- Zr2MnZn intermetallic (space group P4/mmm), neutral manganese monovacancy, 32-atom supercell: DFT-PBEsol density of states within about 0.4 eV of the Fermi energy 0.884 states/eV per atom